Calculated properties

## a 3-atom Sn cluster on Ta(110), lowest form found, unreacted with the surface
DFT-PBEsol results
remark: the same calculation in r2SCAN+rVV10 missed its lab check; the program warned about an electronic state
binding energy per atom relative to free atoms (positive = bound): 4.62 eV